* Br-terminated Ge(111) with one Br per top-layer Ge atom, etch step (*Ge)3GeBr + HCl(g) → (*Ge)2GeBrCl + *GeH (HCl breaking the Ge-Ge back bond), surface area of 1.25 nm² per cell: r2SCAN+rVV10 interatomic Ge-Cl distance in the activated complex (bond made by the reaction) 2.31 Å, interatomic Ge-H distance in the activated complex (bond made by the reaction) 1.75 Å, chlorine-hydrogen distance in the transition-state geometry, for the bond that breaks 1.51 Å, Ge–Ge distance at the saddle point, bond broken by the reaction 3.05 Å, lower bound on ν‡, the imaginary frequency at the saddle point 515 1/cm
* diffusion of the interstitial N along the (101) twin boundary in C54 TiSi2, with a the shortest axis and c the longest: RPBE (remark: not checked against measurements) segregation energy relative to the same defect in bulk TiSi2 (negative = favourable) -0.39 eV